Calculations on the tetragonal Au1 Ba2 O4(001) surface in I4/mmm (19.3 Å film) with HSE12s (remark: doubtful) yield a work function of 3.11 eV.